DFT results

α-cristobalite SiO2(101) with 4.9 NH2 per nm², etch step (*O)3Si(NH2) + HF(g) → (*O)2SiF(NH2) + *OH (HF breaking the Si-O back bond, with a neighbouring group of the surface as the proton's relay), 1.63 nm² cell / transition-state theory on RPBE//r²SCAN+rVV10 (remark: r2SCAN+rVV10 missed its lab check on barriers; the surface is metastable, as it has a lower form) / log10 of the forward rate per vacant site (s⁻¹) from the gas at a reactant partial pressure of 1 Torr and 250 °C -9.5 / log10 of the forward rate per vacant site (s⁻¹) from the gas at a reactant partial pressure of 1 Torr and 600 °C -4.8 / log10 of the rate constant in s⁻¹ for reaction from the adsorbed state at 25 °C -14.6 / log10 of the rate constant in s⁻¹ for reaction from the adsorbed state at 250 °C -2.9 / log10 of the rate constant in s⁻¹ for reaction from the adsorbed state at 600 °C 3.3
clean Ge(111)-2×2 with adatoms, reaction Ge2H6(g) → Ge2H5* + H* (dissociative adsorption; Ge2H5 goes to the Ge adatom and H to the Ge rest atom) at an adatom and the nearest rest atom (bare Ge and bare Ge), 1.66 nm² cell / transition-state theory on rev-vdW-DF2//r²SCAN+rVV10 (remark: r2SCAN+rVV10 missed its lab check on barriers; a lower path may exist) / log10 of the rate in s⁻¹ per unoccupied site for gas-phase reactant at 1 Torr crossing the barrier at 300 °C -2.9 / log10 of the rate in s⁻¹ per unoccupied site for gas-phase reactant at 1 Torr crossing the barrier at 400 °C -2.1 / log10 of the rate in s⁻¹ per unoccupied site for gas-phase reactant at 1 Torr crossing the barrier at 500 °C -1.5 / log10 of the rate constant in s⁻¹ from the adsorbed state at 300 °C 4.9 / log10 of the rate constant in s⁻¹ from the adsorbed state at 400 °C 6.0 / log10 of the rate constant in s⁻¹ from the adsorbed state at 500 °C 6.8